Computed values

r2SCAN+rVV10 gives cubic OsRuTa2 (Fm-3m, cubic) a theoretical band gap of 0.00 eV.

r2SCAN+rVV10 predicts that rhombohedral HfCs12SiTe2F16 (R-3m, rhombohedral) has a theoretical band gap of 2.71 eV.

HSE06 gives tetragonal ordered CdGe0.5Si0.5As2 (I-4, tetragonal) a theoretical band gap of 1.01 eV.

r2SCAN+U+rVV10 gives trigonal Ni2GeTc2TeO14 (P-31c, trigonal) a theoretical band gap of 3.35 eV.

an optimally tuned hybrid with spin-orbit coupling gives rhombohedral AlSiTe (R-3m, rhombohedral) a theoretical band gap of 1.58 eV.

HSE06 gives BaLaMgNbO6 (R3) a theoretical band gap of 5.11 eV.

r2SCAN+rVV10 gives rhombohedral PbSrTe2 (R-3m, rhombohedral) a theoretical band gap of 1.94 eV.

evGW0 gives Ga2HfSe4 (R3m) a theoretical band gap of 1.63 eV.

HSE06 predicts that PbTiO4 (C2/c) has a theoretical band gap of 2.84 eV.

HSE06 predicts that orthorhombic Sn10Mn5VSb2 (F222, orthorhombic) has a theoretical band gap of 0.00 eV.

HSE06 predicts that rhombohedral ZnHfB2O6 (R-3, rhombohedral) has a theoretical band gap of 6.57 eV.

r2SCAN+rVV10 gives NaAlGeTe4 (I-4) a theoretical band gap of 1.11 eV.

r2SCAN+rVV10 gives cubic SbAs3O6 (P4332, cubic) a theoretical band gap of 4.09 eV.

r2SCAN+rVV10 gives orthorhombic Ag2CsI3 (Cmcm, orthorhombic) a theoretical band gap of 2.70 eV.

HSE06 gives AgCuSb2Se4 (P21/m) a theoretical band gap of 1.26 eV.

r2SCAN gives ScCoSi (P4/nmm) a theoretical band gap of 0.00 eV.

HSE06 gives CaC4 (Cmcm) a theoretical band gap of 0.00 eV.

an optimally tuned hybrid with spin-orbit coupling gives tetragonal ordered Mg0.5Zn0.5O (I41/amd, tetragonal) a theoretical band gap of 4.74 eV. In experiments on Mg0.5Zn0.5O (alloy), the band gap is 4.5 eV (film, metastable solid solution).

r2SCAN predicts that monoclinic Al2Zn3S6 (C2, monoclinic) has a theoretical band gap of 3.27 eV.

HSE06 predicts that monoclinic ordered ZnBe2Se0.5S2.5 (Cm, monoclinic) has a theoretical band gap of 3.82 eV.

HSE06 gives tetragonal ordered Mg0.75Zn0.25O (I4/mmm, tetragonal) a theoretical band gap of 4.45 eV.

HSEsol predicts that LiGdCu8Mg2Si4Te4Se12 (Pm) has a theoretical band gap of 1.86 eV.

HSE06 gives orthorhombic CuLi2Cs3SeS2 (Pmma, orthorhombic) a theoretical band gap of 2.90 eV.

HSE06 predicts that orthorhombic Y3SbO6 (Ibca, orthorhombic) has a theoretical band gap of 3.18 eV.

DD-r2SCANH with spin-orbit coupling predicts that Cu2CdO4 (I41/a) has a theoretical band gap of 1.43 eV.

HSE06 gives Mg4Ge2Te3 (P63/mmc) a theoretical band gap of 0.00 eV.

G0W0 with spin-orbit coupling predicts that PbAs2O6 (P63/mcm) has a theoretical band gap of 4.65 eV.

HSE06 predicts that monoclinic Al2CaSiN4 (P21, monoclinic) has a theoretical band gap of 3.68 eV.

HSE06 gives triclinic V7TiAl7BO28 (P1, triclinic) a theoretical band gap of 2.36 eV.

HSE06 gives triclinic Sn7Ti3ScSbO16 (P1, triclinic) a theoretical band gap of 1.94 eV.

HSE06 gives YAlO3 (Ia-3) a theoretical band gap of 6.14 eV.

HSE06 gives CaHg2O2 (Cmc21) a theoretical band gap of 2.38 eV.